Relaxed structures from a DFT study of the bcc Mo(110) / 9 atomic planes of O-terminated monoclinic MoO2(010) / bcc Mo(110) junction

They can include metastable forms and reference structures, such as a clean host or a free molecule. Learned potentials proposed many of the starting structures, and made any amorphous part.

One of the parted halves (Mo60), relaxed in r2SCAN with the first 24 atoms held:
60
Lattice="5.497 0 0 -2.8518 15.0243 0 0 0 41" pbc="T T F"
Mo 1.824 1.252 6.5
Mo 4.572 1.252 6.5
Mo -0.026 3.756 6.5
Mo 2.723 3.756 6.5
Mo 0.873 6.26 6.5
Mo 3.622 6.26 6.5
Mo -0.976 8.764 6.5
Mo 1.772 8.764 6.5
Mo -0.077 11.268 6.5
Mo 2.671 11.268 6.5
Mo -1.927 13.772 6.5
Mo 0.822 13.772 6.5
Mo 0 0 8.747
Mo 2.749 0 8.747
Mo 0.899 2.504 8.747
Mo 3.647 2.504 8.747
Mo -0.951 5.008 8.747
Mo 1.798 5.008 8.747
Mo -0.052 7.512 8.747
Mo 2.697 7.512 8.747
Mo -1.901 10.016 8.747
Mo 0.847 10.016 8.747
Mo -1.002 12.52 8.747
Mo 1.746 12.52 8.747
Mo 1.823 1.252 10.992
Mo 4.572 1.252 10.992
Mo -0.026 3.756 10.992
Mo 2.723 3.756 10.992
Mo 0.873 6.26 10.992
Mo 3.621 6.26 10.992
Mo -0.976 8.764 10.992
Mo 1.772 8.765 10.992
Mo -0.078 11.268 10.992
Mo 2.671 11.268 10.992
Mo -1.927 13.773 10.992
Mo 0.822 13.773 10.992
Mo 0 0.001 13.247
Mo 2.748 0.001 13.247
Mo 0.899 2.505 13.247
Mo 3.647 2.505 13.246
Mo -0.951 5.009 13.247
Mo 1.798 5.008 13.247
Mo -0.052 7.513 13.247
Mo 2.697 7.513 13.246
Mo -1.901 10.017 13.247
Mo 0.847 10.017 13.247
Mo -1.003 12.521 13.247
Mo 1.746 12.521 13.247
Mo 1.823 1.253 15.392
Mo 4.572 1.253 15.392
Mo -0.027 3.757 15.392
Mo 2.722 3.757 15.392
Mo 0.874 6.261 15.392
Mo 3.621 6.261 15.392
Mo -0.978 8.765 15.392
Mo 1.772 8.766 15.392
Mo -0.077 11.269 15.392
Mo 2.671 11.27 15.392
Mo -1.927 13.773 15.392
Mo 0.82 13.773 15.392

One of the parted halves (Mo78O36), relaxed in r2SCAN with the first 24 atoms held:
114
Lattice="5.497 0 0 -2.8518 15.0243 0 0 0 41" pbc="T T F"
Mo 1.916 2.275 31.749
Mo 4.664 2.275 31.749
Mo 0.066 4.779 31.749
Mo 2.815 4.779 31.749
Mo 0.965 7.283 31.749
Mo 3.714 7.283 31.749
Mo -0.884 9.787 31.749
Mo 1.864 9.787 31.749
Mo 0.015 12.291 31.749
Mo 2.763 12.291 31.749
Mo -1.835 14.795 31.749
Mo 0.914 14.795 31.749
Mo 0.092 1.023 33.996
Mo 2.841 1.023 33.996
Mo 0.991 3.527 33.996
Mo 3.74 3.527 33.996
Mo -0.858 6.031 33.996
Mo 1.89 6.031 33.996
Mo 0.041 8.535 33.996
Mo 2.789 8.535 33.996
Mo -1.809 11.039 33.996
Mo 0.939 11.039 33.996
Mo -0.91 13.543 33.996
Mo 1.838 13.543 33.996
O 4.414 2.524 16.184
O -2.206 13.195 16.155
O 0.121 14.948 16.536
O 2.444 8.232 16.702
O 0.638 5.697 16.794
O -1.785 10.659 16.998
Mo -1.91 12.445 17.617
Mo 3.85 2.775 17.745
Mo 1.019 7.606 17.894
Mo 2.39 9.63 17.992
Mo -0.302 4.872 18.056
Mo -0.399 14.809 18.124
O 2.092 1.654 18.61
O 3.289 4.502 18.574
O 1.999 11.628 18.557
O -2.202 14.348 18.61
O -0.689 6.724 18.742
O 0.609 9.299 18.82
O 4.816 1.782 19.163
O -0.704 11.819 19.222
O 1.999 6.81 19.27
O 0.799 14.107 19.347
O 0.807 4.131 19.381
O 3.471 9.126 19.402
Mo 0.964 2.198 20.218
Mo 0.969 12.18 20.219
Mo 5.235 0.084 20.281
Mo 2.363 5.126 20.341
Mo 3.691 7.228 20.29
Mo -0.353 10.143 20.318
O 1.426 0.485 21.149
O 2.553 3.176 21.092
O 2.573 13.21 21.134
O 4.086 5.48 21.156
O -0.221 8.197 21.179
O 1.388 10.531 21.187
O 4.046 0.675 21.72
O -0.086 2.974 21.712
O -0.019 13.027 21.702
O 1.19 5.671 21.783
O 2.673 7.996 21.761
O -1.472 10.731 21.803
Mo 3.72 2.54 22.601
Mo -1.682 12.599 22.624
Mo -0.467 4.69 22.748
Mo 0.984 7.54 22.685
Mo -0.385 14.767 22.688
Mo 2.434 9.726 22.751
O 1.842 1.743 23.543
O 3.037 4.344 23.519
O -0.868 6.712 23.486
O 0.57 9.438 23.62
O 2.089 11.76 23.584
O -2.286 14.391 23.632
Mo 2.91 6.13 24.783
Mo -0.996 8.624 24.796
Mo 0.242 1.023 24.928
Mo 1.327 3.464 24.878
Mo 3.151 1.081 24.998
Mo 0.367 5.998 24.973
Mo 1.927 8.508 24.996
Mo -1.963 11.038 24.982
Mo 0.684 11.059 25.041
Mo 1.76 13.478 24.974
Mo -0.873 13.602 25.049
Mo 4.198 3.589 25.054
Mo 1.993 2.314 27.206
Mo 2.835 4.815 27.216
Mo 3.726 7.271 27.234
Mo 2.72 12.32 27.235
Mo -1.808 14.83 27.216
Mo 4.748 2.265 27.306
Mo 0.076 4.748 27.347
Mo 0.976 7.268 27.259
Mo -0.936 9.749 27.278
Mo 1.82 9.834 27.307
Mo -0.052 12.275 27.269
Mo 0.937 14.791 27.264
Mo 0.112 1.027 29.502
Mo 2.848 1.014 29.497
Mo 1.019 3.524 29.515
Mo 3.736 3.516 29.509
Mo -0.858 6.026 29.526
Mo 1.906 6.028 29.507
Mo 0.042 8.531 29.521
Mo 2.786 8.527 29.513
Mo -1.816 11.035 29.517
Mo 0.935 11.041 29.504
Mo -0.92 13.535 29.508
Mo 1.839 13.544 29.495

One of the parted halves (Mo78O36, net moment 0.9 μB), relaxed in r2SCAN with the first 24 atoms held:
114
Lattice="5.497 0 0 -2.8518 15.0243 0 0 0 41" pbc="T T F"
Mo 1.916 2.275 31.749
Mo 4.664 2.275 31.749
Mo 0.066 4.779 31.749
Mo 2.815 4.779 31.749
Mo 0.965 7.283 31.749
Mo 3.714 7.283 31.749
Mo -0.884 9.787 31.749
Mo 1.864 9.787 31.749
Mo 0.015 12.291 31.749
Mo 2.763 12.291 31.749
Mo -1.835 14.795 31.749
Mo 0.914 14.795 31.749
Mo 0.092 1.023 33.996
Mo 2.841 1.023 33.996
Mo 0.991 3.527 33.996
Mo 3.74 3.527 33.996
Mo -0.858 6.031 33.996
Mo 1.89 6.031 33.996
Mo 0.041 8.535 33.996
Mo 2.789 8.535 33.996
Mo -1.809 11.039 33.996
Mo 0.939 11.039 33.996
Mo -0.91 13.543 33.996
Mo 1.838 13.543 33.996
O 3.851 2.715 16.097
O -1.862 13.09 16.109
O 3.151 0.011 16.563
O 1.971 8.604 16.607
O 0.64 5.811 16.772
O -1.686 10.591 17.087
Mo -1.825 12.466 17.66
Mo 3.744 2.735 17.765
Mo 0.926 7.543 17.916
Mo -0.302 4.918 18.043
Mo 2.441 9.73 17.994
Mo -0.404 14.779 18.069
O 3.317 4.495 18.55
O 2.01 11.643 18.527
O -2.234 14.319 18.565
O 2.151 1.652 18.717
O -0.759 6.734 18.723
O 0.604 9.335 18.693
O 4.839 1.721 19.111
O -0.69 11.808 19.23
O 0.81 4.142 19.346
O 1.988 6.812 19.272
O 3.49 9.135 19.404
O 0.778 14.106 19.392
Mo 0.959 2.205 20.185
Mo 0.983 12.202 20.221
Mo 5.21 0.049 20.258
Mo 3.663 7.239 20.305
Mo -0.329 10.115 20.322
Mo 2.338 5.111 20.351
O 2.532 3.18 21.108
O 2.585 13.188 21.133
O 1.374 0.494 21.167
O 4.065 5.481 21.157
O -0.202 8.194 21.16
O 1.401 10.5 21.173
O 4.019 0.67 21.704
O -0.107 2.988 21.703
O -0.014 13.028 21.722
O 1.173 5.667 21.785
O 2.674 7.993 21.787
O -1.461 10.723 21.784
Mo 3.71 2.536 22.591
Mo -1.676 12.594 22.621
Mo -0.484 4.688 22.744
Mo 0.982 7.536 22.702
Mo -0.405 14.773 22.667
Mo 2.442 9.728 22.755
O 1.824 1.746 23.547
O 3.023 4.334 23.522
O -0.879 6.712 23.482
O 0.578 9.44 23.622
O 2.091 11.76 23.584
O -2.296 14.377 23.637
Mo 2.902 6.124 24.783
Mo -0.988 8.617 24.797
Mo 0.237 1.017 24.928
Mo 1.324 3.459 24.877
Mo 3.144 1.072 24.992
Mo 4.198 3.581 25.049
Mo 0.359 6.001 24.973
Mo 1.938 8.507 25.001
Mo -1.952 11.04 24.981
Mo 0.691 11.055 25.046
Mo 1.761 13.472 24.981
Mo -0.87 13.604 25.054
Mo 1.991 2.314 27.203
Mo 2.834 4.815 27.215
Mo 3.726 7.271 27.235
Mo 2.719 12.32 27.236
Mo -1.81 14.83 27.215
Mo 4.744 2.263 27.304
Mo 0.074 4.746 27.346
Mo 0.973 7.266 27.258
Mo -0.941 9.75 27.278
Mo 1.818 9.834 27.309
Mo -0.053 12.274 27.271
Mo 0.934 14.79 27.266
Mo 0.111 1.027 29.502
Mo 2.846 1.014 29.497
Mo 1.018 3.524 29.514
Mo 3.735 3.515 29.508
Mo -0.859 6.025 29.525
Mo 1.906 6.027 29.506
Mo 0.041 8.531 29.52
Mo 2.785 8.526 29.514
Mo -1.817 11.034 29.518
Mo 0.934 11.041 29.505
Mo -0.921 13.534 29.509
Mo 1.838 13.544 29.495
